Simulation summary

compound	symmetry	case	theory	remark	result
m-hafnium(IV) oxide	-	H_i, q = +1, point group C1	HSE06 at r2SCAN's lattice	-	d(H–O) at the defect 0.976 Å; H···O distance from the defect H atom to the nearest acceptor it points toward 1.919 Å
alpha-aluminum(III) oxide	-	H_i–H_i pair, q = +2, point group C1	PBEsol at r2SCAN's lattice	-	length of the shortest H–O bond at the defect center 1.012 Å; H···O separation between the other hydrogen of the defect's pair and the closest acceptor it faces 1.637 Å; 2nd smallest bond length r(H–O) at the defect centre 1.015 Å; H···O distance from one of the defect's two H atoms to the nearest acceptor it faces 1.64 Å
monoclinic hafnium zirconate (HfZrO4)	Pc	Si_Hf–H_i pair, polar orthorhombic phase, alternating Hf and Zr (001) layers, charge state +1, C1 symmetry	r2SCAN meta-GGA	the structure may be metastable in r2SCAN	d(H–O) at the defect 0.976 Å; H···O distance from the defect H atom to the nearest acceptor it points toward 1.889 Å; average Si–O bond length over 5 bonds to the defect Si 1.818 Å; net spin magnetic moment 0 μ_B
hafnon (hafnium(IV) silicate)	-	H_i, q = +1, point group C1	HSE06 at r2SCAN's lattice	-	d(H–O) at the defect 0.992 Å; H···O distance from the defect H atom to the nearest acceptor it points toward 1.89 Å